DFT results

Crystal & Symmetry & System & Theory & Remark & Result \\
\hline
isolated neutral Zr–Bi atom pair & - & lowest state identified, negative values mean the bismuth end is negative & scalar-relativistic r2SCAN & - & dipole moment (2.4 Å apart) -4.54 D \\
isolated neutral Al–Tl atom pair & - & lowest electronic state found, unrestricted calculation & scalar-relativistic r2SCAN & - & net number of unpaired spins (2.2 Å apart) 2; net number of unpaired spins (2.4 Å apart) 2 \\
polar dissociation of an isolated SiCl$_2$(NCO) molecule to SiCl$_2$⁺ and NCO⁻ by electron impact & - & - & CCSD(T)//ωB97X-D3(BJ) & not checked against measurements & thermochemical threshold energy at 0 K 9.18 eV \\
second transition state in the aqueous cleavage of the Si-Si bond of Si(SiH3)2F-SiH3 (a cluster model of silicon) by HF2⁻ & - & 3 further explicit waters, etchant at 1 mol/L, associative path; at this point: Si-F forms, Si-Si breaks and 2 H transfers & ωB97M-V/SMD//B3LYP-D4 & - & Si-Si Wiberg bond order (bond to the leaving group) 0.06; intrinsic atomic orbital charge on the central Si 1.13 e; intrinsic atomic orbital charge on the leaving Si -0.26 e; Si-F Wiberg bond order (forming bond) 0.06 \\
(OH + H)/Si$_{0.5}$Ge$_{0.5}$(100) (one Si–OH and one Ge–H per dimer, alternate sides of the row) & - & etch step (*Ge)(*GeH)(*Si)Si(OH) + HBr(g) → (*Ge)(*GeH)(*Si)SiBr + H2O(g) (HBr replacing OH), attack on the 1.66 Å bond of Si, initial distances to O, Si, Ge and Ge of 1.66, 2.36, 2.40 and 2.47 Å respectively, 1.22 nm² slab cell & transition-state theory on HSE06-D3(BJ)//r2SCAN+rVV10 with a ωB97M-V cluster correction & r2SCAN+rVV10 missed its lab check on barriers; one random arrangement of the alloy & log10 of the rate of crossing the barrier in s⁻¹ (from the gas at 1 Torr, per free site, 25 °C) -4.4; log10 of the rate of crossing the barrier in s⁻¹ (from the gas at 1 Torr, per free site, 250 °C) -1.7; log10 of the rate of crossing the barrier in s⁻¹ (from the gas at 1 Torr, per free site, 600 °C) -0.1; log10 of the rate constant of crossing the barrier in s⁻¹ (from the adsorbed state, 25 °C) -0.5; log10 of the rate constant of crossing the barrier in s⁻¹ (from the adsorbed state, 250 °C) 4.9; log10 of the rate constant of crossing the barrier in s⁻¹ (from the adsorbed state, 600 °C) 7.8 \\
Al$_{0.67}$Sc$_{0.33}$N (wurtzite), Ga content 8.33% of cation sites & - & (0001) layer biaxially strained by -2%, one quasi-random Al$_{28}$Sc$_{16}$Ga$_4$N$_{48}$ structure, one polar domain & LDA & not checked against measurements & elastic constant C11 321 GPa; elastic constant C12 169 GPa; elastic constant C13 144 GPa; elastic constant C33 250 GPa; elastic constant C44 82 GPa \\
isolated neutral Mg–Y atom pair & - & lowest potential curve found, separated-atom asymptote set to zero & scalar-relativistic PBE0 & not checked against measurements & interaction energy (0.5 Å apart) 973.3 eV; interaction energy (0.6 Å apart) 550.1 eV; interaction energy (0.7 Å apart) 325.9 eV; interaction energy (0.8 Å apart) 207.1 eV; interaction energy (0.9 Å apart) 139.8 eV; interaction energy (1 Å apart) 97.77 eV \\
Ir adatom on a free-standing 1T-HfSe$_2$ monolayer containing a single top-layer Se vacancy & - & - & r2SCAN+rVV10 & not checked against measurements; may not be converged; leaving the opening costs more & barrier to pass through the sheet from where it lands (from above) 1.57 eV; barrier to pass through the sheet from where it lands (from below) 0.95 eV \\
($\bar{1}$11)-oriented monoclinic HfO$_2$ after surface hydroxylation (2.3 × 10¹⁴ terminal and 2.3 × 10¹⁴ bridging OH groups/cm²) & - & I atom (in HfI3; bonded to Hf) of reacted HfI4 (split into HfI3 (on Hf and O) and I (on Hf)), at a coverage of 0.76/nm² & r2SCAN on r2SCAN+rVV10 geometries & other products may be lower & Bader charge of I (ground state) -0.55 e; Bader charge of I (with the core hole, counting its charge) 0.14 e; adsorbate's gain of Bader electrons with the core hole (which overstates the charge transfer) 0.20 \\
gaseous TiCp(NH2) & - & name: amido(cyclopentadienyl)titanium & r2SCAN-D4//ωB97X-D3(BJ) & the singlet is spin-contaminated, so the true gap is probably about twice this & electronic energy of the singlet relative to the triplet 0.33 eV \\
gas-phase abstraction pathway from AlF$_3$ + SiCl$_3$ to AlF$_2$ + SiCl$_3$F & - & - & PW6B95-D3(BJ)//ωB97X-D3(BJ) & the same calculation in ωB97M-V missed its lab check on activation energies; a lower saddle may exist & activation enthalpy at 298 K (from separated reactants, doublet path) 14.6 kJ/mol \\
β-Ga2O3 & C2/m & interstitial O, charge -1, spin 1/2, about Ci symmetry, nucleus: O with 3 Ga at 1.81 to 1.95 Å, 4.59 Å from the atom with the most spin, mean of 2 alike & PBEsol on HSE06 geometries & this charge is never the stable one & isotropic ¹⁷O hyperfine coupling a -10.6 MHz; axial ¹⁷O hyperfine coupling b (A∥ = a + 2b) -2.63 MHz; quadrupole coupling eQVzz/h of ¹⁷O 6.38 MHz; net spin on the atom (in its Voronoi cell) 0.016 electrons \\
wurtzite GaN with B on 16.7% of the cation sites & - & (0001) film at -1% biaxial strain, one quasi-random Ga40B8N48 cell & PBEsol & the same calculation in r2SCAN+rVV10 missed its lab check & optical permittivity perpendicular to c 5.70; optical permittivity along c 6.08 \\
Ti(0001) with 5.1 Cl per nm² on its terrace & - & etch step *TiCl2 + *Cl → TiCl3(g) (the Ti is an adatom, and takes Cl from the terrace), 1.19 nm² cell & RPBE//r2SCAN+rVV10 & not checked against measurements; its electronic state is in doubt; r2SCAN+rVV10's magnetism here may be an artefact; the open-shell product is less sure; the product is barely a minimum & desorption energy of the gaseous product 2.84 eV \\
pristine cobalt (0001) substrate & - & C atom (bonded to H and 2 C, and to Co of the surface; C-C 1.43 to 1.44 Å, C-surface Co 2.39 Å) of intact adsorbed aniline, at a coverage of 1.19/nm² & PBEsol ΔSCF on r2SCAN+rVV10 geometries & not checked against measurements & core-level C 1s binding-energy shift (relative to C bonded to H and 2 C in gaseous aniline, 1.39 and 1.39 Å from its heavy neighbours, after adding the adsorbate-free surface's work function) -0.20 eV \\
SiH3(NiPr2) adsorbed on Mo(110), with half a layer of O in threefold hollows (2×1) & - & coverage 0.89 per nm², intact & r2SCAN+rVV10 & at best metastable, as a reacted form is lower in r2SCAN+rVV10 & deformation energy of the surface 0.09 eV; deformation energy of the adsorbate 0.19 eV; interaction energy of the deformed adsorbate and surface -1.43 eV; nonlocal dispersion term of the adsorption energy -0.57 eV \\